Calculated properties

MACE-MPA-0 (machine-learned potential) run on MoWSe3Te (space group P3m1, trigonal), neutral vacancy on the W sublattice (VW), 24-atom cell, from the pure elements (remark: doubtful: it includes the strain energy of another functional's geometry) finished: formation energy E_f = 2.72 eV
PBE+D3(BJ) run on InGaS2 (indium gallium sulfide) (space group P-3m1, trigonal), neutral interstitial In (In_i), under +0.75% of biaxial strain in the (0001) plane, 32-atom cell, from the pure elements (remark: doubtful) finished: formation energy E_f = 1.60 eV